Calculated properties

compound & symmetry & functional & result \\
\hline
Cs$_{2}$NaVS$_{4}$ (cesium sodium vanadium sulfide) & #11 & r2SCAN+rVV10 & electrons per atom (filled shells, Cs 5p) 6.0; band centre from the valence band top (filled shells, Cs 5p) -7.44 eV; electrons per atom (filled shells, V 3d) 3.7; band centre from the valence band top (filled shells, V 3d) -2.18 eV; electrons per atom (filled shells, S 3p) 4.8; band centre from the valence band top (filled shells, S 3p) -1.58 eV \\
P1 Pt1 S2 Y4 & #10 & r2SCAN & electrons per atom (filled shells, Y 4d) 2.0; band centre from the Fermi level (filled shells, Y 4d) -3.28 eV; electrons per atom (filled shells, Pt 5d) 9.0; band centre from the Fermi level (filled shells, Pt 5d) -3.67 eV; electrons per atom (filled shells, P 3p) 4.0; band centre from the Fermi level (filled shells, P 3p) -3.04 eV \\
Ca2RuGaN & P4/mmm & r2SCAN & electrons per atom (filled shells, N 2p) 4.3; band centre from the Fermi level (filled shells, N 2p) -4.69 eV \\
Cl6 I1 Os1 & #12 & r2SCAN+rVV10 & electrons per atom (filled shells, Os 5d) 5.8; band centre from the valence band top (filled shells, Os 5d) -4.00 eV; electrons per atom (filled shells, I 5p) 4.7; band centre from the valence band top (filled shells, I 5p) -1.52 eV; electrons per atom (filled shells, Cl 3p) 5.3; band centre from the valence band top (filled shells, Cl 3p) -2.91 eV \\
As4 Mg3 Si2 & #15 & r2SCAN & electrons per atom (filled shells, Si 3p) 2.5; electrons per atom (filled shells, As 4s) 1.7; band centre from the valence band top (filled shells, As 4s) -10.38 eV; electrons per atom (filled shells, As 4p) 4.3; band centre from the valence band top (filled shells, As 4p) -2.53 eV \\
CaCuCl$_{3}$ (calcium copper chloride) & #15 & r2SCAN+rVV10 & electrons per atom (filled shells, Cu 3d) 9.8; band centre from the valence band top (filled shells, Cu 3d) -0.87 eV; electrons per atom (filled shells, Cl 3p) 5.7; band centre from the valence band top (filled shells, Cl 3p) -4.04 eV \\
intermetallic VRu$_{2}$Rh$_{8}$ & #12 & r2SCAN & electrons per atom (filled shells, V 3d) 3.7; band centre from the Fermi level (filled shells, V 3d) -2.32 eV; electrons per atom (filled shells, Ru 4d) 7.1; band centre from the Fermi level (filled shells, Ru 4d) -3.08 eV; electrons per atom (filled shells, Rh 4d) 8.2; band centre from the Fermi level (filled shells, Rh 4d) -3.17 eV \\
LaRh3As2 & C2/m & r2SCAN & electrons per atom (filled shells, As 4s) 1.5; band centre from the Fermi level (filled shells, As 4s) -12.08 eV; electrons per atom (filled shells, As 4p) 3.4; band centre from the Fermi level (filled shells, As 4p) -4.50 eV \\
B2 Ba1 Be2 F2 Mg1 O6 & #165 & r2SCAN & electrons per atom (filled shells, Ba 5p) 5.9; band centre from the valence band top (filled shells, Ba 5p) -9.83 eV; electrons per atom (filled shells, B 2p) 1.1; band centre from the valence band top (filled shells, B 2p) -4.01 eV; electrons per atom (filled shells, O 2p) 5.1; band centre from the valence band top (filled shells, O 2p) -2.33 eV \\
Sr2Hf7O16 & R-3 & r2SCAN & electrons per atom (filled shells, Hf 5d) 1.7; band centre from the valence band top (filled shells, Hf 5d) -3.14 eV; electrons per atom (filled shells, O 2p) 5.0; band centre from the valence band top (filled shells, O 2p) -2.09 eV \\
As2 La3 N3 Ni2 & #139 & r2SCAN & electrons per atom (filled shells, La 5d) 1.6; band centre from the Fermi level (filled shells, La 5d) -2.90 eV; electrons per atom (filled shells, La 4f) 0.2; band centre from the Fermi level (filled shells, La 4f) -2.30 eV; electrons per atom (filled shells, Ni 3d) 8.9; band centre from the Fermi level (filled shells, Ni 3d) -2.24 eV \\
YPtCuAl2 & I4mm & r2SCAN & electrons per atom (filled shells, Al 3p) 2.3; band centre from the Fermi level (filled shells, Al 3p) -3.58 eV \\
Sc$_{2}$Pd$_{9}$Te (scandium palladium telluride) & #123 & r2SCAN & electrons per atom (filled shells, Te 5p) 3.8; band centre from the Fermi level (filled shells, Te 5p) -5.26 eV \\
intermetallic Sc$_{8}$Ta & #139 & r2SCAN & electrons per atom (filled shells, Sc 3d) 1.9; band centre from the Fermi level (filled shells, Sc 3d) -0.98 eV; electrons per atom (filled shells, Ta 5d) 4.2; band centre from the Fermi level (filled shells, Ta 5d) -1.11 eV \\
intermetallic Pt$_{3}$Zn$_{10}$ & #8 & r2SCAN & electrons per atom (filled shells, Pt 5d) 9.4; band centre from the Fermi level (filled shells, Pt 5d) -3.73 eV; electrons per atom (filled shells, Zn 3d) 10; band centre from the Fermi level (filled shells, Zn 3d) -7.66 eV \\
TlCdBr$_{3}$ (thallium cadmium bromide) & #62 & r2SCAN+rVV10 & electrons per atom (filled shells, Tl 6s) 2.0; band centre from the valence band top (filled shells, Tl 6s) -3.53 eV; electrons per atom (filled shells, Tl 6p) 0.8; electrons per atom (filled shells, Cd 4d) 10; band centre from the valence band top (filled shells, Cd 4d) -7.64 eV; electrons per atom (filled shells, Br 4p) 5.5 \\
Br3 F1 Pd1 Tl2 & #38 & r2SCAN+rVV10 & electrons per atom (filled shells, Tl 6s) 1.9; band centre from the valence band top (filled shells, Tl 6s) -3.83 eV; electrons per atom (filled shells, Tl 6p) 0.6; band centre from the valence band top (filled shells, Tl 6p) -3.09 eV; electrons per atom (filled shells, Pd 4d) 8.8; band centre from the valence band top (filled shells, Pd 4d) -2.04 eV \\
C$_{6}$H$_{3}$KN$_{8}$O$_{9}$ & #2 & r2SCAN+rVV10 & electrons per atom (filled shells, N 2p) 2.5; band centre from the valence band top (filled shells, N 2p) -5.54 eV; electrons per atom (filled shells, H 1s) 0.4; band centre from the valence band top (filled shells, H 1s) -6.60 eV \\
Sr6Au2In & Immm & r2SCAN & electrons per atom (filled shells, Au 5d) 9.9; band centre from the Fermi level (filled shells, Au 5d) -4.69 eV; electrons per atom (filled shells, In 5s) 1.7; band centre from the Fermi level (filled shells, In 5s) -4.90 eV; electrons per atom (filled shells, In 5p) 3.6; band centre from the Fermi level (filled shells, In 5p) -0.84 eV \\
BaAgCoF6 & P1 & r2SCAN+U & electrons per atom (filled shells, F 2p) 5.7; band centre from the valence band top (filled shells, F 2p) -2.95 eV \\
intermetallic V$_{5}$WRh$_{2}$ & #38 & r2SCAN & electrons per atom (filled shells, V 3d) 3.9; band centre from the Fermi level (filled shells, V 3d) -2.03 eV; electrons per atom (filled shells, W 5d) 5.2; band centre from the Fermi level (filled shells, W 5d) -2.61 eV; electrons per atom (filled shells, Rh 4d) 8.2; band centre from the Fermi level (filled shells, Rh 4d) -3.80 eV \\
Na$_{4}$Ce$_{3}$PuS$_{8}$ (sodium cerium plutonium sulfide) & #166 & r2SCAN & electrons per atom (filled shells, S 3p) 4.8; band centre from the valence band top (filled shells, S 3p) -3.19 eV \\
Cl1 Po1 & #12 & r2SCAN+rVV10 & electrons per atom (filled shells, Po 6p) 3.5; band centre from the valence band top (filled shells, Po 6p) -2.92 eV; electrons per atom (filled shells, Cl 3p) 5.5; band centre from the valence band top (filled shells, Cl 3p) -2.41 eV \\
phenakite-type LiZnPO$_{4}$ & - & r2SCAN & electrons per atom (filled shells, Zn 3d) 9.9; band centre from the valence band top (filled shells, Zn 3d) -3.84 eV; electrons per atom (filled shells, P 3p) 1.0; band centre from the valence band top (filled shells, P 3p) -5.03 eV; electrons per atom (filled shells, O 2p) 5.2; band centre from the valence band top (filled shells, O 2p) -2.76 eV \\
Y8CO4N3 & R-3m & r2SCAN & electrons per atom (filled shells, N 2p) 4.1; band centre from the Fermi level (filled shells, N 2p) -4.01 eV \\
Nb9 O25 P1 & #5 & r2SCAN & electrons per atom (filled shells, Nb 4d) 2.5; band centre from the valence band top (filled shells, Nb 4d) -3.73 eV; electrons per atom (filled shells, P 3p) 1.0; band centre from the valence band top (filled shells, P 3p) -5.31 eV; electrons per atom (filled shells, O 2p) 4.8; band centre from the valence band top (filled shells, O 2p) -2.49 eV \\
Sm$_{2}$MoO$_{6}$ (samarium molybdenum oxide) & #15 & r2SCAN & electrons per atom (filled shells, Sm 5d) 1.2; band centre from the valence band top (filled shells, Sm 5d) -2.80 eV; electrons per atom (filled shells, Mo 4d) 3.3; band centre from the valence band top (filled shells, Mo 4d) -4.97 eV; electrons per atom (filled shells, O 2p) 4.8; band centre from the valence band top (filled shells, O 2p) -2.62 eV \\
In$_{2}$ZrNb$_{2}$S$_{6}$ (indium zirconium niobium sulfide) & #155 & r2SCAN+rVV10 & electrons per atom (filled shells, In 5s) 1.7; band centre from the Fermi level (filled shells, In 5s) -3.60 eV; electrons per atom (filled shells, In 5p) 1.1; electrons per atom (filled shells, Zr 4d) 2.9; electrons per atom (filled shells, Nb 4d) 4.1; electrons per atom (filled shells, S 3p) 4.5 \\
La2NiCu3Ga4 & P-4m2 & r2SCAN & electrons per atom (filled shells, La 5d) 2.2; band centre from the Fermi level (filled shells, La 5d) -2.42 eV; electrons per atom (filled shells, La 4f) 0.2; band centre from the Fermi level (filled shells, La 4f) -1.71 eV; electrons per atom (filled shells, Ni 3d) 8.9; band centre from the Fermi level (filled shells, Ni 3d) -1.70 eV \\
intermetallic La$_{12}$AgAl$_{3}$ & #123 & r2SCAN & electrons per atom (filled shells, Al 3p) 2.1; band centre from the Fermi level (filled shells, Al 3p) -1.19 eV \\
Y$_{3}$Cu$_{4}$Si$_{2}$ (yttrium copper silicide) & #12 & r2SCAN & electrons per atom (filled shells, Y 4d) 2.1; band centre from the Fermi level (filled shells, Y 4d) -2.50 eV; electrons per atom (filled shells, Cu 3d) 9.7; band centre from the Fermi level (filled shells, Cu 3d) -3.33 eV; electrons per atom (filled shells, Si 3p) 3.5; band centre from the Fermi level (filled shells, Si 3p) -2.61 eV \\
SmPd2Ge2 & I4/mmm & r2SCAN & electrons per atom (filled shells, Sm 5d) 2.1; band centre from the Fermi level (filled shells, Sm 5d) -2.40 eV; electrons per atom (filled shells, Pd 4d) 9.3; band centre from the Fermi level (filled shells, Pd 4d) -3.50 eV; electrons per atom (filled shells, Ge 4s) 1.3; band centre from the Fermi level (filled shells, Ge 4s) -9.23 eV \\